Computed values

Within PET-MAD-S 1.6 (machine-learned potential), rhombohedral TaSi7C8 (space group R3m, rhombohedral) is found to have a volume of 10.8 Å³ per atom.

Within DFT-PBE, a sheet of CoIrCl6 (+0.75% biaxial strain in its plane) is found to have a mean distance to the nearest neighbour of 2.290 Å, a height between the outermost atoms of 2.547 Å, a shortest distance from Ir to its first shell of neighbours of 2.358 Å and a longest distance from Ir to its first shell of neighbours of 2.358 Å.

cubic BaZrO3 (space group Pm-3m) (+0.75% biaxial strain in the (001) plane) was studied in DFT (LDA), where its static dielectric constant equals 62.1. Measurements on unstrained BaZrO3 (Pm-3m) find a static permittivity of 43 (ceramic, at 1 MHz).

Within DFT-PBEsol, Sn2SiGeO8 (space group Pmmm) (-1% biaxial strain in the (001) plane) is found to have a lattice constant a of 2.976 Å, a lattice constant b of 6.350 Å, a lattice constant c of 6.560 Å, a density of 6.243 g/cm³, a mean distance to the nearest neighbour of 1.895 Å and a shortest distance from Sn to its first shell of neighbours of 1.977 Å.

Within DFT-PBEsol, Sn2SeTe (space group P4/mmm) is found to have a volume of 28.7 Å³ per atom.

monoclinic In4AlGaAs2Sb4 (space group Cm, monoclinic) (under biaxial strain of -1% in the (010) plane) was studied in DFT-PBEsol, where its longest distance from Al to its first shell of neighbours equals 2.657 Å and its strain normal to the (010) plane equals 0.703 %.

orthorhombic WS3 (space group Imma, orthorhombic) (+2% (010) biaxial strain, out-of-plane dimension fixed) was studied in DFT-PBEsol, where its calculated band gap equals 0.00 eV.

cubic BaTaO3 (space group Pm-3m, cubic) (+2% (111) biaxial strain, out-of-plane dimension fixed) was studied in DFT-r2SCAN, where its calculated band gap equals 0.00 eV.

Within optB86b-vdW, HfTi3Si3Ge (space group Pm) (remark: doubtful: it includes the strain energy of another functional's geometry) is found to have a formation energy of -0.72 eV per atom.

tetragonal LiMnVF6 (space group P42nm, tetragonal) (under biaxial strain of -2.25% in the (110) plane) was studied in DFT-PBEsol, where its density of states within about 0.4 eV of the Fermi level equals 0.447 states/eV per atom, its spin polarisation near the Fermi level equals 100 %, its largest spin moment on one atom equals 3.998 μB, its energy relative to the unstrained cell equals 6.425 meV/atom and its mean in-plane stress, positive in tension equals -4.188 GPa.

tetragonal ZrNbN2 (space group P4/mmm, tetragonal) (under biaxial strain of +1.2% in the (001) plane) was studied in DFT-r2SCAN (remark: without LO-TO splitting), where its highest zone-center phonon frequency equals 508 cm⁻¹.

cubic antiperovskite Ca3PbO was studied in DFT-HSE06, where its calculated smallest direct gap equals 0.389 eV.